N2RbRe (space group Fd-3m, No. 227) was studied in DFT (r2SCAN), where its enthalpy of formation equals -0.30 eV atom⁻¹.

Within r²SCAN+rVV10, BaSe2 (space group C2/c, No. 15) is found to have an enthalpy of formation of -1.63 eV atom⁻¹.

Within DFT (r2SCAN), ZrSnO4 (space group P2/c) is found to have an enthalpy of formation of -2.77 eV atom⁻¹.

Within r²SCAN+rVV10, Al2Si4O10(O2) (space group P-1) is found to have an enthalpy of formation of -2.90 eV atom⁻¹.